Crystal & Case & Method & Remark & X-ray absorption cross-section σ at O K-edge peak 1 of 3 [Mb] & O K-edge XAS peak cross-section (peak 2 of 3) [Mb] & Oxygen K-edge X-ray absorption cross section at peak 3 of 3 [Mb] \\
\hline
amorphous InGaZnO4 & O atom (neighbours Ga at 1.86 Å (which has 5 O), Ga at 1.89 Å (5 O), In at 2.16 Å (5 O)), defect-free, quenched sample 6, 1 eV broadening, energy scale calibrated to ZnO's measured peak & r²SCAN with half a core hole & not checked against measurements; a learned potential made the glass & 0.98 & 0.76 & 0.85 \\